Calculated properties

Y6Ge2Te3Se (space group C2/m); r²SCAN+rVV10; volume: 27.0 Å3/atom
AmBr2 (space group Pnma); r²SCAN+rVV10; volume: 32.4 Å3/atom
Rb3DySc2Te6 (space group C2/m); r²SCAN+rVV10; volume: 34.6 Å3/atom
Sc4SiTe3 (space group I4/mmm); DFT (r2SCAN); volume: 24.4 Å3/atom